At the MACE-MPA-0 (machine-learned potential) level, FePd2Cu [P4/mmm] (uniaxial ε_[001] = +1.5%, ε_⊥ = 0) shows a strain energy E_s of 2.015 meV per atom and an axial stress under uniaxial loading (tensile positive) of 2.942 GPa.
According to HISS, In2PtAg [P4/mmm] has a calculated bandgap of 0.00 eV.
According to WC, KTaAs2 [I-42d] has an electron band mass of 0.71 m_0.
At the MACE-MPA-0 (machine-learned potential) level, Rh2ZnB2 [I4/mmm] (remark: doubtful: it relaxed to a cell whose proportions differ from the given one's by over 8%) shows a mean atomic volume of 11.2 A^3/atom.